DFT results

Compound  Space group  Case  Theory  Remark  Result
tetragonal Ta5W4Al  #123  -  HSE06  -  density of states within about 0.2 eV of the Fermi level 0.388 states/eV per atom
hexagonal GdCuSi  #194  -  LDA+U+SOC  -  density of states within about 0.2 eV of the Fermi level 0.395 states/eV per atom; largest spin moment on one atom 6.877 μB; largest orbital moment on one atom, in size 0.008 μB
tetragonal Mo3Cr2  #123  uniaxially strained by +2.4% along [001], zero transverse strain  r2SCAN  -  density of states within about 0.2 eV of the Fermi level 0.591 states/eV per atom; energy relative to the unstrained cell 11.36 meV/atom; uniaxial stress, positive in tension 10.69 GPa
tetragonal Sc5Ag4In  #123  +2.25% (001) biaxial strain  LDA  -  density of states within about 0.2 eV of the Fermi level 0.960 states/eV per atom
monoclinic Ta2NiMo6  #12  -  r2SCAN  -  density of states within about 0.2 eV of the Fermi level 0.834 states/eV per atom
trigonal Mo2RhS2Se4  #156  -  rVV10  -  density of states within about 0.2 eV of the Fermi level 0.309 states/eV per atom
L12 PdCu3  Pm-3m  -3% uniaxial strain along [111], other dimensions held  WC  -  density of states within about 0.2 eV of the Fermi level 0.351 states/eV per atom; mean Fermi velocity 7.115 10⁵ m/s; energy relative to the unstrained cell 10.77 meV/atom; uniaxial stress, positive in tension -9.675 GPa
tetragonal ZrPtGe2  #129  under an applied pressure of 8 GPa  r2SCAN-L  -  density of states within about 0.2 eV of the Fermi level 0.457 states/eV per atom
tetragonal W3Pd2  #139  (110) biaxial strain, ε_∥ = +3%, ε_⊥ = 0  TM  -  density of states within about 0.2 eV of the Fermi level 0.781 states/eV per atom
Pt5SnSb  P4/mmm  at 3 GPa  BLYP  -  density of states within about 0.2 eV of the Fermi level 0.425 states/eV per atom
hexagonal CsEuTe2  #194  uniaxial [0001] strain of -2.4%  v2-sregTM  -  density of states within about 0.2 eV of the Fermi level 0.992 states/eV per atom; spin polarisation near the Fermi level 82.99 %; largest spin moment on one atom 6.282 μB
orthorhombic CrRhNi6  #69  -  r2SCAN  -  density of states within about 0.2 eV of the Fermi level 1.270 states/eV per atom; spin polarisation near the Fermi level -21.09 %; largest spin moment on one atom 2.422 μB
hcp lutecium  -  uniaxial [11-20] strain of +1.5%  WC  -  density of states within about 0.2 eV of the Fermi level 1.726 states/eV per atom; mean Fermi velocity 2.917 10⁵ m/s
L12 Pt3Ag  Pm-3m  +0.75% uniaxial strain along [111]  r2SCAN  doubtful  density of states within about 0.2 eV of the Fermi level 0.892 states/eV per atom
trigonal Ir3NiGa2  #164  -  BEEF-vdW  -  density of states within about 0.2 eV of the Fermi level 0.859 states/eV per atom
tetragonal ordered SrPd2As1.5Sb0.5  #115  -  HSE12s  -  density of states within about 0.2 eV of the Fermi level 0.414 states/eV per atom
orthorhombic YCu4Ga  #65  -  PBEsol  -  density of states within about 0.2 eV of the Fermi level 0.474 states/eV per atom; shear modulus (Hill average) 53.81 GPa; Young's modulus (Hill average) 140.8 GPa; Poisson's ratio (Hill average) 0.308; longitudinal speed of sound in a polycrystal 5.007 km/s; transverse speed of sound in a polycrystal 2.635 km/s
trigonal Ga2B2N3As  #156  -  r2SCAN+rVV10  -  density of states within about 0.2 eV of the Fermi level 0.219 states/eV per atom
CoPt2Ni5  Cmmm  -  PBEsol  -  density of states within about 0.2 eV of the Fermi level 1.395 states/eV per atom; spin polarisation near the Fermi level -67.51 %; largest spin moment on one atom 1.760 μB
tetragonal ordered CaMg0.5Hg0.5As2  #119  at the lattice parameters of Ba2MgHgAs4  PBEsol  -  density of states within about 0.2 eV of the Fermi level 0.242 states/eV per atom
monoclinic SbP5  #8  -4.5% (001) biaxial strain  HSE06+D3(BJ)  -  density of states within about 0.2 eV of the Fermi level 0.104 states/eV per atom
AgCu2Bi4  R-3m  at 1.5 GPa  rMS-RPBEl  -  density of states within about 0.2 eV of the Fermi level 0.436 states/eV per atom
tetragonal RuPt3Al4  #123  -  HSE06  -  density of states within about 0.2 eV of the Fermi level 0.227 states/eV per atom
hexagonal SrPdCu4  #187  -  PBEsol  doubtful: the k-mesh, or the interpolation on it, may be too coarse  density of states within about 0.2 eV of the Fermi level 0.283 states/eV per atom